- Au2AsPO8 (C2): GGA-PBEsol ε_∞ (isotropic average) 4.152, long-wavelength refractive index n_∞ averaged over polarisation directions 2.038
- LiAsN2 (I-42d): SOGGA11 ε_∞ (isotropic average) 4.981, long-wavelength refractive index n_∞ averaged over polarisation directions 2.232, birefringence (n_e − n_o) 0.101